Simulation summary

| crystal | case | method | remark | result |
|---|---|---|---|---|
| solid Mo(C4H7)(C5H5)(CO)2 (C4H7 has SMILES C=C([CH2-])C) | molecular crystal, space group P21/c, 4 formula units per primitive cell, hypothetical packing copied from the Cr analogue | rev-vdW-DF2 | - | crystal density 1.729 g/cm³; lattice parameter along the unique axis 9.321 Å |
| t-Hf$_{0.5}$Zr$_{0.5}$O$_2$:Y (P42/nmc) with 6.25% Y on the cation sublattice and 1.56% charge-compensating V_O on the O sublattice | stress-free, one quasi-random Hf15Zr15Y2O63 cell | r2SCAN+rVV10 | - | theoretical density 8.132 g/cm³; effective polar phonon frequency ω$_{eff}$ 202 cm-1 |
| t-Hf$_{0.5}$Zr$_{0.5}$O$_2$:Er (P42/nmc) with 6.25% Er on the cation sublattice and 1.56% charge-compensating V_O on the O sublattice | clamped to the polar phase's (001) plane at 0% biaxial strain, in its own lowest orientation, one quasi-random Hf15Zr15Er2O63 cell | r2SCAN+rVV10 | the tetragonal cell is distorted, and is tetragonal only on average | theoretical density 8.262 g/cm³; effective polar phonon frequency ω$_{eff}$ 216 cm-1 |
| wurtzite Al$_{0.67}$Sc$_{0.33}$N containing 8.33 at.% yttrium relative to total cations | (0001) film at 0% biaxial strain, one quasi-random Al28Sc16Y4N48 cell | r2SCAN+rVV10 | - | theoretical density 3.598 g/cm³; effective polar phonon frequency for E ⊥ c 581 cm-1; effective polar-mode frequency along the c-axis 462 cm-1 |
| monoclinic ZrO$_2$, space group P21/c | clamped to the polar phase's (001) plane at -3% biaxial strain, in its own lowest orientation | r2SCAN+rVV10 | - | theoretical density 6.085 g/cm³; effective polar phonon frequency ω$_{eff}$ 376 cm-1 |
| solid Al(NMe3)H3 | molecular crystal, space group R3m, 1 formula unit per primitive cell, hypothetical packing copied from the Ga analogue | rev-vdW-DF2 | the crystal has an imaginary mode | crystal density 0.908 g/cm³; lattice constant a 9.217 Å; lattice constant c 6.646 Å; wavenumber of the lowest-lying optical phonon at the Brillouin zone center 41 cm-1 |
| wurtzite-phase Ga$_{0.75}$Sc$_{0.25}$N in which 4.17% vacancies on the cation sublattice are compensated by 4.17% vacancies on the nitrogen sublattice | stress-free, one quasi-random Ga34Sc12N46 cell | r2SCAN+rVV10 | - | theoretical density 5.184 g/cm³; effective polar phonon frequency for E ⊥ c 490 cm-1; effective polar-mode frequency along the c-axis 444 cm-1 |
| monoclinic Hf$_{0.5}$Zr$_{0.5}$O$_2$, space group P21/c | clamped to the polar phase's (101) plane at +2% biaxial strain, in its own lowest orientation, one quasi-random Hf16Zr16O64 cell | r2SCAN+rVV10 | - | theoretical density 8.450 g/cm³; effective polar phonon frequency ω$_{eff}$ 354 cm-1 |